Simulation summary

According to rev-vdW-DF2, the reaction Ru(CH2C(CH)CH2)* → Ru* + CH2C(CH)CH2* on Ru(10-15) (remark: the barrier may be too low, as DFT didn't follow the whole path) has a breaking Ru-C bond distance at the TS of 2.65 Å, an imaginary frequency of the transition state (magnitude, rigid slab) of 147 1/cm, a net Bader charge of the adsorbate at the transition state of -0.66 e and a ZPE correction to E$_a$,fwd of -0.06 eV.